{"formula": "tetragonal ScTiCoPd5", "sg": "P4/mmm, #123", "xc": "r2SCAN", "largest atom-resolved magnetic moment [μB]": 1.81, "μ_0M_s [T]": 0.13, "abs(P(E_F)) [%]": 70, "energy gain of the FM state over the most stable alternative spin configuration [meV per magnetic atom]": 21}
{"formula": "monoclinic WSb2F", "sg": "C2/m, #12", "xc": "r²SCAN+rVV10", "formation energy [eV atom⁻¹]": -0.8}
{"formula": "MoMn3C2", "sg": "P-3m1", "xc": "r2SCAN", "largest atom-resolved magnetic moment [μB]": 2.84, "μ_0M_s [T]": 1.48, "abs(P(E_F)) [%]": 1, "energy gain of the FM state over the most stable alternative spin configuration [meV per magnetic atom]": 23}
{"formula": "La2Ti2O7", "sg": "Cmc21", "case": "(010) surface", "xc": "r2SCAN", "surface energy per unit area [J/m^2]": 0.7}